Simulation summary

- Co3NiSi8 in C2/m, neutral Si vacancy (site 4 of 4), 36-atom cell, from the pure elements: PBEsol formation energy 2.3 eV
- Cd₂HgSeTe₂ in Cm, V(Te) (q = 0) center (next to 2 Cd and 2 Hg), pure-element reservoirs, 36-atom supercell: PET-OMAD-S (machine-learned potential) formation energy 1.7 eV
- Mg3ScZn8 in P3m1, neutral Zn vacancy (site 3 of 4), 36-atom cell, from the pure elements: r2SCAN (remark: doubtful) formation energy 1.1 eV
- HfZr6N7 in C2/m, neutral Zr vacancy (site 1 of 3), 28-atom cell, from the pure elements: PBEsol formation energy 3.4 eV